DFT results

Sc4InN5 [C2/m] | DFT-LDA (remark: doubtful: it includes the strain energy of another functional's geometry) | formation energy -1.8 eV per atom
rhombohedral In2TeSe [R3m], two-dimensional (2D) nanosheet, 1 layer | PBE+D3(BJ) | formation energy -0.3 eV per atom
trigonal MgCdZn2S4 [P3m1] | PBE+D3(BJ) (remark: doubtful: it includes the strain energy of another functional's geometry) | formation energy -1.0 eV per atom
beta-Nb3Br8 | SevenNet-0 (machine-learned potential) (remark: doubtful: it includes the strain energy of another functional's geometry) | formation energy -1.0 eV per atom
rhombohedral ZnCdSe2 [R3m] | PET-OMat-S (machine-learned potential) | formation energy -0.6 eV per atom
orthorhombic TlBiCl4 [Cmmm] | DFT-LDA (remark: doubtful: it includes the strain energy of another functional's geometry) | formation energy -1.1 eV per atom
hexagonal CoNb3S6 [P6322] | RPBE (remark: doubtful: it includes the strain energy of another functional's geometry) | formation energy -0.9 eV per atom
monoclinic SnBiSbTe4 [C2/m], two-dimensional (2D) nanosheet, 1 layer | rev-vdW-DF2 | formation energy -0.2 eV per atom
monoclinic Sn2Pb3Ge3Te2Se6 [Cm] | r2SCAN+rVV10 (remark: doubtful: it includes the strain energy of another functional's geometry) | formation energy -0.3 eV per atom
wolframite-type ScTaO4 [P2/c] | WC (remark: doubtful: it includes the strain energy of another functional's geometry) | formation energy -3.3 eV per atom
monoclinic CuNi3I8 [C2/m], two-dimensional (2D) nanosheet, 1 layer | PBE+D3(BJ) | formation energy -0.3 eV per atom
monoclinic Zr2NiZnAl2 [C2/m] | vdW-DF-C09 (remark: doubtful: it includes the strain energy of another functional's geometry) | formation energy -0.4 eV per atom